First-principles data

crystal; symmetry; case; method; remark; result
monoclinic HfO2; P21/c; Ru on Hf's site, charge -2; DFT (r2SCAN); -; "Bader charge of Hf (mean over 2 atoms 3.3 Å from the defect's centre) 2.63 e; Bader charge of Hf (one atom 3.4 Å from the defect's centre) 2.64 e; Bader charge of O (one atom 3.4 Å from the defect's centre) -1.30 e; Bader charge of Hf (one atom 3.5 Å from the defect's centre) 2.65 e; Bader charge of Hf (one atom 3.6 Å from the defect's centre) 2.63 e; Bader charge of O (one atom 3.6 Å from the defect's centre) -1.29 e"
α-cristobalite SiO2(101) with 4.9 single silanols per nm²; -; "Hf atom (in C8H12HfNO2; bonded to N, 2 O and 5 C, and to O of the surface) of the adsorbed product of the step O-Hf(C5H5)(NMe2)2* + HCOOH → O-Hf(C5H5)(NMe2)(O2CH)* + HNMe2 (earlier: HfCp(NMe2)3 binds at O-H and loses NMe2 as HNMe2), coverage 0.61 per nm²"; r²SCAN on r²SCAN+rVV10 geometries; the product may have lower forms; "Bader charge of Hf (ground state) 2.40 e; Bader charge of Hf (with the core hole, counting its charge) 2.40 e; adsorbate's gain of Bader electrons with the core hole (which overstates the charge transfer) 0.18"